DFT results

- cubic AlOs (Pm-3m, no. 221), unsupported 0.21-nm-thick nanosheet with (110) faces, made, 1 atomic layer, 300 K, current along [001]: r2SCAN (remark: not checked against measurements; the relaxation wasn't fully converged; magnetic here, unlike the bulk, perhaps spuriously) ballistic conductance per width 3.25 G₀/nm, ballistic conductance per cross-sectional area 1.19 ×10¹⁵ S/m², ratio to the bulk's ballistic conductance per area 0.943, ratio to the bulk's conductivity (at the same constant relaxation time) 0.739, share of the ballistic conductance in the majority spin channel 36 %
- trigonal Al3Ni2 (P-3m1, no. 164), unsupported 1.11-nm-thick nanosheet with (10-10) faces, made, 10 atomic layers, both faces Al-terminated, 300 K, current along [0001]: r2SCAN (remark: not checked against measurements) ballistic conductance per width 4.70 G₀/nm, ballistic conductance per cross-sectional area 0.329 ×10¹⁵ S/m², ratio to the bulk's ballistic conductance per area 0.769, ratio to the bulk's conductivity (at the same constant relaxation time) 0.633
- trigonal Al3Pt2 (P-3m1, no. 164), unsupported 0.85-nm-thick nanosheet with (01-12) faces, made, 12 atomic layers, 300 K, current along [01-1-1]: PBEsol + non-self-consistent spin-orbit coupling on rescaled r2SCAN geometries (remark: not checked against measurements) ballistic conductance per width 3.03 G₀/nm, ballistic conductance per cross-sectional area 0.278 ×10¹⁵ S/m², ratio to the bulk's ballistic conductance per area 0.652, ratio to the bulk's conductivity (at the same constant relaxation time) 0.305
- orthorhombic NiSi (nickel monosilicide) (Pnma, no. 62), unsupported 0.67-nm-thick nanosheet with (010) faces, made, 4 atomic layers, with 3.5 Cl atoms/nm² adsorbed in an ordered layer on the top face, 300 K, current along [001]: r2SCAN (remark: not checked against measurements) ballistic conductance per width 2.95 G₀/nm, ballistic conductance per cross-sectional area 0.342 ×10¹⁵ S/m², ratio to the bulk's ballistic conductance per area 0.681, ratio to the bulk's conductivity (at the same constant relaxation time) 0.344, ratio to the clean film's ballistic conductance (along the same crystal direction) 0.700
- orthorhombic TiSi2 (titanium disilicide) (Fddd, no. 70), unsupported 3.09-nm-thick nanosheet with (010) faces, made, with a the shortest axis and c the longest, 45 atomic layers, both faces Si-terminated and cut 0.72 Å above the next Ti layer, 300 K, current along [100]: PBEsol on rescaled r2SCAN geometries (remark: not checked against measurements) ballistic conductance per width 23.4 G₀/nm, ballistic conductance per cross-sectional area 0.591 ×10¹⁵ S/m², ratio to the bulk's ballistic conductance per area 0.878, ratio to the bulk's conductivity (at the same constant relaxation time) 0.683
- cubic TaC (tantalum carbide) (Fm-3m, no. 225), unsupported 1.79-nm-thick nanosheet with (100) faces, made, 8 atomic layers, 300 K, current along [001]: PBEsol + non-self-consistent spin-orbit coupling on rescaled r2SCAN geometries (remark: not checked against measurements) ballistic conductance per width 21.3 G₀/nm, ballistic conductance per cross-sectional area 0.930 ×10¹⁵ S/m², ratio to the bulk's ballistic conductance per area 0.981, ratio to the bulk's conductivity (at the same constant relaxation time) 0.796
- tetragonal TaAs (tantalum arsenide) (I4_1md, no. 109), unsupported 2.93-nm-thick nanosheet with (001) faces, made, 20 atomic layers, unlike faces with the top one Ta-terminated, 300 K, current along the more conductive in-plane <100> axis: RPBE on rescaled r2SCAN geometries (remark: not checked against measurements) ballistic conductance per width 8.12 G₀/nm, ballistic conductance per cross-sectional area 0.213 ×10¹⁵ S/m², ratio to the bulk's ballistic conductance per area 5.26, ratio to the bulk's conductivity (at the same constant relaxation time) 3.81, share of the ballistic conductance in the majority spin channel 48 %
- cubic TiN (titanium nitride) (Fm-3m, no. 225), unsupported 1.06-nm-thick nanosheet with (100) faces, made, 5 atomic layers, with 5.6 Cl atoms/nm² adsorbed in an ordered layer on the top face, 300 K, current along [001]: PBEsol on rescaled r2SCAN geometries (remark: not checked against measurements) ballistic conductance per width 13.9 G₀/nm, ballistic conductance per cross-sectional area 1.03 ×10¹⁵ S/m², ratio to the bulk's ballistic conductance per area 0.905, ratio to the bulk's conductivity (at the same constant relaxation time) 0.780, ratio to the clean film's ballistic conductance (along the same crystal direction) 0.858
- hexagonal IrAl3 (P6_3/mmc, no. 194), unsupported 0.83-nm-thick nanosheet with (10-10) faces, made, 7 atomic layers, both faces Al-terminated, 300 K, current along [0001]: RPBE on rescaled r2SCAN geometries (remark: not checked against measurements) ballistic conductance per width (Fermi level shifted by -0.2 eV) 2.83 G₀/nm, ballistic conductance per width (Fermi level shifted by -0.1 eV) 2.27 G₀/nm, ballistic conductance per width (Fermi level shifted by +0.1 eV) 1.39 G₀/nm, ballistic conductance per width (Fermi level shifted by +0.2 eV) 2.48 G₀/nm
- cubic Au (gold) (Fm-3m, no. 225), unsupported 1.19-nm-thick nanosheet with (111) faces, made, 5 atomic layers, with 6.8 N atoms/nm² adsorbed in an ordered layer on the top face, 300 K, current along [10-1]: PBEsol + non-self-consistent spin-orbit coupling on rescaled r2SCAN geometries (remark: not checked against measurements) ballistic conductance per width (Fermi level shifted by -0.2 eV) 8.57 G₀/nm, ballistic conductance per width (Fermi level shifted by -0.1 eV) 8.60 G₀/nm, ballistic conductance per width (Fermi level shifted by +0.1 eV) 8.15 G₀/nm, ballistic conductance per width (Fermi level shifted by +0.2 eV) 8.05 G₀/nm
- Os (P63/mmc), free-standing 3.01 nm thick (11-20) film, 22 atomic layers, 300 K, current along [1-100]: PBEsol + non-self-consistent spin-orbit coupling on rescaled r2SCAN geometries (remark: not checked against measurements; functionals differ widely on its moments) ballistic conductance per width 20.8 G₀/nm, ballistic conductance per cross-sectional area 0.535 ×10¹⁵ S/m², ratio to the bulk's ballistic conductance per area 0.490, ratio to the bulk's conductivity (at the same constant relaxation time) 0.180
- cubic PtAl2 (platinum dialuminide) (Fm-3m, no. 225), unsupported 0.83-nm-thick nanosheet with (110) faces, made, 4 atomic layers, 300 K, current along [001]: RPBE on rescaled r2SCAN geometries (remark: not checked against measurements) ballistic conductance per width 6.68 G₀/nm, ballistic conductance per cross-sectional area 0.613 ×10¹⁵ S/m², ratio to the bulk's ballistic conductance per area 0.682, ratio to the bulk's conductivity (at the same constant relaxation time) 0.472
- hexagonal WC (tungsten carbide) (P-6m2, no. 187), unsupported 1.28-nm-thick nanosheet with (0001) faces, made, 9 atomic layers, both faces W-terminated, with 6.8 O atoms/nm² adsorbed in an ordered layer on the top face, 300 K, current along [1-100]: r2SCAN (remark: not checked against measurements) ballistic conductance per width (Fermi level shifted by -0.2 eV) 5.68 G₀/nm, ballistic conductance per width (Fermi level shifted by -0.1 eV) 5.59 G₀/nm, ballistic conductance per width (Fermi level shifted by +0.1 eV) 5.32 G₀/nm, ballistic conductance per width (Fermi level shifted by +0.2 eV) 4.89 G₀/nm
- cubic Nb3Al (triniobium aluminide) (Pm-3n, no. 223), unsupported 0.72-nm-thick nanosheet with (100) faces, made, 5 atomic layers, both faces Al/Nb-terminated, 300 K, current along the more conductive in-plane <100> axis: PBEsol + non-self-consistent spin-orbit coupling on rescaled r2SCAN geometries (remark: not checked against measurements; functionals differ widely on its moments) ballistic conductance per width 5.49 G₀/nm, ballistic conductance per cross-sectional area 0.599 ×10¹⁵ S/m², ratio to the bulk's ballistic conductance per area 0.662, ratio to the bulk's conductivity (at the same constant relaxation time) 0.701
- hexagonal MoP (molybdenum phosphide) (P-6m2, no. 187), unsupported 1.13-nm-thick nanosheet with (11-20) faces, made, 7 atomic layers, with 5.6 N atoms/nm² adsorbed in an ordered layer on the top face, 300 K, current along [0001]: r2SCAN (remark: not checked against measurements; magnetic here, unlike the bulk, perhaps spuriously; functionals differ widely on its moments) ballistic conductance per width (Fermi level shifted by -0.2 eV) 6.61 G₀/nm, ballistic conductance per width (Fermi level shifted by -0.1 eV) 5.60 G₀/nm, ballistic conductance per width (Fermi level shifted by +0.1 eV) 6.18 G₀/nm, ballistic conductance per width (Fermi level shifted by +0.2 eV) 6.17 G₀/nm
- cubic Ag (silver) (Fm-3m, no. 225), unsupported 0.71-nm-thick nanosheet with (111) faces, made, 3 atomic layers, with 6.9 Cl atoms/nm² adsorbed in an ordered layer on the top face, 300 K, current along [1-21]: RPBE on rescaled r2SCAN geometries (remark: not checked against measurements; the adsorbed atoms are so close that they probably repel and overlap) ballistic conductance per width (Fermi level shifted by -0.2 eV) 7.44 G₀/nm, ballistic conductance per width (Fermi level shifted by -0.1 eV) 7.22 G₀/nm, ballistic conductance per width (Fermi level shifted by +0.1 eV) 6.46 G₀/nm, ballistic conductance per width (Fermi level shifted by +0.2 eV) 6.53 G₀/nm
- tetragonal WSi2 (tungsten disilicide) (I4/mmm, no. 139), unsupported 1.14-nm-thick nanosheet with (110) faces, made, 5 atomic layers, with 5.6 Cl atoms/nm² adsorbed in an ordered layer on the top face, 300 K, current along [1-10]: r2SCAN (remark: not checked against measurements) ballistic conductance per width (Fermi level shifted by -0.2 eV) 4.98 G₀/nm, ballistic conductance per width (Fermi level shifted by -0.1 eV) 5.47 G₀/nm, ballistic conductance per width (Fermi level shifted by +0.1 eV) 5.32 G₀/nm, ballistic conductance per width (Fermi level shifted by +0.2 eV) 5.48 G₀/nm
- cubic CoSi2 (cobalt disilicide) (Fm-3m, no. 225), unsupported 1.13-nm-thick nanosheet with (110) faces, made, 6 atomic layers, with 5 H atoms/nm² adsorbed in an ordered layer on the top face, 300 K, current along [1-10]: r2SCAN (remark: not checked against measurements) ballistic conductance per width (Fermi level shifted by -0.2 eV) 8.23 G₀/nm, ballistic conductance per width (Fermi level shifted by -0.1 eV) 9.15 G₀/nm, ballistic conductance per width (Fermi level shifted by +0.1 eV) 9.89 G₀/nm, ballistic conductance per width (Fermi level shifted by +0.2 eV) 8.89 G₀/nm
- Ta2N (P-3m1), free-standing 0.47 nm thick (01-11) film, 6 atomic layers, both faces Ta-terminated and cut 0.18 Å above the next N layer, 300 K, current along [11-2-3]: PBEsol + non-self-consistent spin-orbit coupling on rescaled r2SCAN geometries (remark: not checked against measurements; very sensitive to the Fermi level) ballistic conductance per width 3.13 G₀/nm, ballistic conductance per cross-sectional area 0.521 ×10¹⁵ S/m², ratio to the bulk's ballistic conductance per area 0.648, ratio to the bulk's conductivity (at the same constant relaxation time) 0.296
- cubic ScAl2 (Fd-3m, no. 227), unsupported 1.09-nm-thick nanosheet with (111) faces, made, 9 atomic layers, both faces Al-terminated and cut 1.64 Å above the next Sc layer, 300 K, current along [1-21]: r2SCAN (remark: not checked against measurements) ballistic conductance per width (Fermi level shifted by -0.2 eV) 7.85 G₀/nm, ballistic conductance per width (Fermi level shifted by -0.1 eV) 7.47 G₀/nm, ballistic conductance per width (Fermi level shifted by +0.1 eV) 6.58 G₀/nm, ballistic conductance per width (Fermi level shifted by +0.2 eV) 5.11 G₀/nm
- cubic W (tungsten) (Im-3m, no. 229), unsupported 1.12-nm-thick nanosheet with (110) faces, made, 5 atomic layers, with 7 Cl atoms/nm² adsorbed in an ordered layer on the top face, 300 K, current along [001]: r2SCAN (remark: not checked against measurements; the adsorbed atoms are so close that they probably repel and overlap) ballistic conductance per width (Fermi level shifted by -0.2 eV) 12.1 G₀/nm, ballistic conductance per width (Fermi level shifted by -0.1 eV) 12.0 G₀/nm, ballistic conductance per width (Fermi level shifted by +0.1 eV) 11.9 G₀/nm, ballistic conductance per width (Fermi level shifted by +0.2 eV) 12.9 G₀/nm
- TaN (Fm-3m), free-standing 1.32 nm thick (100) film, 6 atomic layers, 300 K, current along [011]: PBEsol + non-self-consistent spin-orbit coupling on rescaled r2SCAN geometries (remark: not checked against measurements) ballistic conductance per width 20.8 G₀/nm, ballistic conductance per cross-sectional area 1.23 ×10¹⁵ S/m², ratio to the bulk's ballistic conductance per area 0.778, ratio to the bulk's conductivity (at the same constant relaxation time) 0.632
- tetragonal CuAl2 (copper dialuminide) (I4/mcm, no. 140), unsupported 3.11-nm-thick nanosheet with (110) faces, made, 29 atomic layers, both faces Al-terminated and cut 1.35 Å above the next Al layer, with 4.9 H atoms/nm² adsorbed in an ordered layer on the top face, 300 K, current along [001]: RPBE on rescaled r2SCAN geometries (remark: not checked against measurements) ballistic conductance per width (Fermi level shifted by -0.2 eV) 28.5 G₀/nm, ballistic conductance per width (Fermi level shifted by -0.1 eV) 31.2 G₀/nm, ballistic conductance per width (Fermi level shifted by +0.1 eV) 28.8 G₀/nm, ballistic conductance per width (Fermi level shifted by +0.2 eV) 27.4 G₀/nm
- cubic Nb (niobium) (Im-3m, no. 229), unsupported 0.7-nm-thick nanosheet with (110) faces, made, 3 atomic layers, with 6.4 H atoms/nm² adsorbed in an ordered layer on the top face, 300 K, current along [001]: r2SCAN (remark: not checked against measurements) ballistic conductance per width (Fermi level shifted by -0.2 eV) 13.1 G₀/nm, ballistic conductance per width (Fermi level shifted by -0.1 eV) 13.2 G₀/nm, ballistic conductance per width (Fermi level shifted by +0.1 eV) 12.1 G₀/nm, ballistic conductance per width (Fermi level shifted by +0.2 eV) 12.0 G₀/nm